First-principles data

formula, system, functional, remark, average reaction energy per molecule [eV], ΔEr of re-attaching the weakest-held molecule [eV]
amorphous Al2O3 with 7.2 OH per nm², "full inhibitor layer of CF3C2H4SH (bound by CF3C2H4SH + OH* → C3H4SF3* + H2O), 1.11 nm² cell, 2.7 molecules per nm²", HSE06-D3(BJ)//r²SCAN+rVV10, r2SCAN+rVV10 missed its lab check on layers' densities and losses; one patch of a glass that a learned potential made; the full layer is unfavourable at 200 °C and 100 Pa; the slab has a lower form, -0.14, 0.01
bare Ru(0001), "full inhibitor layer of CF3COOH (bound by CF3COOH → C2O2F3* + ½ H2), 1.57 nm² cell, 6.3 molecules per nm²", r²SCAN+rVV10, this method missed its lab check on layers' densities and losses, -1.68, -0.92
a-SiO₂ with a surface OH coverage of 4.1 per nm², "full inhibitor layer of chlorotrimethylsilane (bound by SiMe3Cl + H* → SiC3H9* + HCl), 1.45 nm² periodic slab, molecular surface concentration 2.8 nm⁻²", optB88-vdW//r²SCAN+rVV10, r2SCAN+rVV10 missed its lab check on layers' densities and losses; one patch of a glass that a learned potential made; the slab has a lower form; this layer may not form, -0.33, -0.08
amorphous HfO2 with 6.7 OH per nm², "full inhibitor layer of trimethoxy(propyl)silane (bound by Si(nPr)(OMe)3 + H* → SiC5H13O2* + CH4O), 1.19 nm² cell, 2.5 molecules per nm²", HSE06-D3(BJ)//r²SCAN+rVV10, r2SCAN+rVV10 missed its lab check on layers' densities and losses; one patch of a glass that a learned potential made, -1.01, -0.63